Calculated properties

1. Ni2PtI9 in P3: PBEsol density of states N(E) averaged over approximately EF ± 0.4 eV 0.931 states/eV per atom, degree of spin polarisation around EF -8.08 %, highest spin moment of any atom 0.635 μB
2. L12 Ni3Ge, Si dopant on a Ni site, 1/24 substitution: r²SCAN density of states N(E) averaged over approximately EF ± 0.4 eV 0.558 states/eV per atom